DFT results

According to r2SCAN meta-GGA, TiCd<sub>2</sub>O<sub>4</sub> (C2/m) has a formation energy of -2.07 eV per atom. At the r²SCAN-L level, GaSb<sub>2</sub>BAs<sub>4</sub> (P3m1) shows a formation energy of 0.17 eV per atom. According to DFT-LDA, SnAlAgTe<sub>2</sub>S<sub>2</sub> (C2) (remark: doubtful: it includes the strain energy of another functional's geometry) has a formation energy of -0.39 eV per atom. At the DFT-LDA level, TiTe (Pnma) (remark: doubtful: it includes the strain energy of another functional's geometry) shows a formation energy of -0.76 eV per atom. According to HSE06 hybrid DFT, AgTiZr<sub>4</sub> (P4/mmm) (remark: doubtful: it includes the strain energy of another functional's geometry) has a formation energy of 0.03 eV per atom. At the MACE-MPA-0 (machine-learned potential) level, Na<sub>3</sub>ClBr<sub>2</sub> (P-3m1) shows a formation energy of -1.77 eV per atom. At the HSE06 hybrid DFT level, K<sub>3</sub>O<sub>4</sub>F (I4/mmm) shows a formation energy of -1.04 eV per atom. According to r2SCAN meta-GGA, Al<sub>5</sub>CuO<sub>8</sub> (F-43m) has a formation energy of -2.90 eV per atom.